Simulation summary

With r2SCAN, we obtain for TlYbS2 (P63/mmc, #194) (remark: 4f levels left out) an orientationally averaged effective hole mass (harmonic average) of 0.360 m0, a polycrystalline shear modulus in the Voigt-Reuss-Hill approximation of 28.92 GPa, an aggregate Young's modulus Y (VRH) of 73.33 GPa, an elastic tensor component C11 of 94.99 GPa and an elastic tensor component C12 of 31.54 GPa.
Calculations on HfSi4C5 (R3m, #160) with GFN1-xTB (tight binding) (remark: doubtful) yield an orientationally averaged effective hole mass (harmonic average) of 1.945 m0.
Calculations on ZnHfO3 (R-3, #148) with PBEsol (remark: doubtful) yield an orientationally averaged effective hole mass (harmonic average) of 1.607 m0.
Calculations on YScCu2O4 (P-3m1, #164) ((0001) plane strained biaxially by -2.4%) with mBJ (remark: doubtful) yield an orientationally averaged effective hole mass (harmonic average) of 4.638 m0.
Calculations on La2Te2HF (P-6m2, #187) with BLYP yield an orientationally averaged effective hole mass (harmonic average) of 0.712 m0, a polycrystalline shear modulus in the Voigt-Reuss-Hill approximation of 33.55 GPa, an aggregate Young's modulus Y (VRH) of 84.12 GPa, an elastic tensor component C11 of 104.3 GPa and an elastic tensor component C12 of 42.57 GPa.
Calculations on Ga2AlB2P5 (R3m, #160) (uniaxially strained by -2% along [0001]) with r2SCAN yield an orientationally averaged effective hole mass (harmonic average) of 0.311 m0, a total energy per atom referenced to zero strain of 5.289 meV/atom and a σ (uniaxial, tension positive) of -4.998 GPa.
With PBEsol+D3, we obtain for BiNS2F6 (Cmmm, #65) (+1.5% shear deformation between [100] and [010]) (remark: doubtful) an orientationally averaged effective hole mass (harmonic average) of 3.027 m0.
Calculations on CuNb2O6 (C2/m) with PBEsol (remark: not the ground state; doubtful: the gap is so narrow that the bands may be inverted) yield an orientationally averaged effective hole mass (harmonic average) of 1.365 m0.